Formula  System  Method  Remark  Length of the shortest oxygen–hafnium bond [angstrom]  Maximum O–Hf bond length [angstrom]  O–Ru bond length to the adsorbate [angstrom]
bare monoclinic HfO2(001)  surface O atom (bonded to 2 Hf, and to Ru of the adsorbate; level with the adsorbate-free surface's top heavy atom) beside intact adsorbed Ru(EtCp)2, coverage 0.95 per nm²  r2SCAN+rVV10  the surface is metastable, as it has a lower form; partly dissociated, with a bond stretched by over 18%; a bond of the surface opens  2.00  2.09  2.07